Simulation summary

Crystal & Symmetry & Case & Functional & Γ_4ph/Γ_total of heat-carrying phonons at 300 K (r2SCAN, BTE) [%] & Phonon mean free path at 50% cumulative lattice thermal conductivity at 300 K (BTE, r2SCAN) [nm] \\
\hline
Rh2Ge & Pnma & temperature: 300 & r2SCAN meta-GGA & 5.1 & 20.7 \\
CuHgGaTe3 & Cm & temperature: 300 & r2SCAN+rVV10 & 24.7 & 77.1 \\
Ni2InSbO6 & R3 & temperature: 300 & r2SCAN+rVV10 & 3.0 & 106.0 \\
NdMn4Si2 & P42/mnm & temperature: 300 & r2SCAN meta-GGA & 3.1 & 39.5 \\
La2Al2Ge & Cmcm & temperature: 300 & r2SCAN+rVV10 & 6.0 & 38.7 \\